crystal; space group; system; theory; remark; result
Ni3Se4Tl2; Fmmm, no. 69; calculated at 300 K; r2SCAN; -; "median free path (heat carriers) 2.5 nm; median speed (heat carriers) 1.1 km/s; median lifetime (heat carriers) 2.3 ps"
Al4BaSe7; Pc, no. 7; -; r²SCAN and r²SCAN+rVV10; signs depend on the cell's orientation; "Pockels coefficient (r33) -3.47 pm/V; Pockels coefficient (r53) -1.82 pm/V; Pockels coefficient (r13) 1.74 pm/V; Pockels coefficient (r42) 1.61 pm/V; Pockels coefficient (r51) 1.55 pm/V; Pockels coefficient (r23) 1.44 pm/V"
Li2ZnGeO4; Pmn21; at 600 K; r2SCAN; -; "median speed (heat carriers along the best direction) 2.5 km/s; median lifetime (heat carriers along the best direction) 6.9 ps"
Mg2O4Zr; C2/m, no. 12; -; HSE06; -; "electronic permittivity 3.14; refractive index 1.77; birefringence 0.181; reflectance below the gap 0.078; electronic polarisability 8.98 Å³ per formula unit"